Calculated properties

r2SCAN + Boltzmann transport with electron-phonon scattering run on AlB2-type YB2 (remark: this method missed its lab check on Hall coefficients for a constant mean free path; the functionals disagree on the Hall coefficient's sign) finished: ordinary weak-field Hall coefficient at 295 K (negative if electron-like) (field along a) = 0.730 ×10⁻¹⁰ m³/C, ordinary weak-field Hall coefficient at 295 K (negative if electron-like) (field along c) = -1.48 ×10⁻¹⁰ m³/C, ordinary weak-field Hall coefficient at 295 K (negative if electron-like) (averaged over directions) = -0.007 ×10⁻¹⁰ m³/C
r2SCAN on HSE06 geometries run on beta-Si3N4, Si-site vacancy (VSi), charge -3, spin 1/2, about Cs symmetry, nucleus: Si with 4 N at 1.66 to 1.74 Å, 1.66 Å from the atom with the most spin (remark: the isotropic part lacks core polarization) finished: isotropic ²⁹Si hyperfine coupling a = 29.1 MHz, axial ²⁹Si hyperfine coupling b (A∥ = a + 2b) = -1.79 MHz
B2GP-PLYP-D3(BJ)//ωB97X-D3(BJ) run on reaction Si(NH2)(g) → Si(g) + NH2(g) (remark: not checked against measurements) finished: bond dissociation energy at 0 K = 4.34 eV
r2SCAN on r2SCAN+rVV10 geometries run on freestanding HfO2 membrane with (001) faces and 6 cation layers, derived from the polar oIII polymorph (Pca2_1), polar c direction, each 52 Å² 1×2 cell carrying 2 OH⁻ on its positive polar surface and as many H⁺ on its negative one, with 1 Ti in place of Hf in the outermost cation plane on the negative side (remark: not checked against measurements) finished: solution energy (taking up rutile TiO2 and giving off monoclinic HfO2) = -0.399 eV per Ti
B2GP-PLYP-D3(BJ)//ωB97X-D3(BJ) run on the gas-phase dissociative electron attachment e⁻ + NH2Br → NHBr⁻ (as loosely held pieces) + H (remark: not checked against measurements) finished: thermochemical threshold energy at 0 K = 2.24 eV
PBE0-D3(BJ) run on gas-phase reaction Ir(acac)3 → Ir(acac)2 + acac, acac: acetylacetonato finished: Ir-O distance to the leaving ligand in the reactant = 2.001 Å, total Wiberg-Mayer bond order to the leaving ligand = 0.88, Bader charge on the leaving ligand in the reactant = -0.56 e, electronic dissociation energy to unrelaxed fragments = 559 kJ/mol
r2SCAN on PBEsol geometries run on NiSi [Pnma], randomly placed interstitial N atoms, 3.1 per 100 lattice sites (remark: a cell changed shape, which a film might not allow) finished: rough share of the projected density of states at the Fermi level (on Ni) = 81 %, rough share of the projected density of states at the Fermi level (on Si) = 17 %, rough share of the projected density of states at the Fermi level (on N) = 2 %
ωB97X-D3(BJ) run on gaseous GeBr3I⁻, doublet, anion of: tribromoiodogermane finished: Hirshfeld charge on the Ge atom = 0.17 e, least positive Hirshfeld charge on one Br atom = -0.31 e, most positive Hirshfeld charge on one Br atom = -0.26 e, Hirshfeld charge on the I atom = -0.34 e, Hirshfeld spin population on the Ge atom = 0.26, lowest Hirshfeld spin population on one Br atom = 0.09